formula; case; method; remark; energy change on moving the solute from an interstitial site in bulk Ru to its most stable site on either fracture surface [eV]
C at the (10-12)[1-210] symmetric tilt grain boundary in hcp Ru; one solute atom per 0.69 nm²; r²SCAN; not checked against measurements; -1.90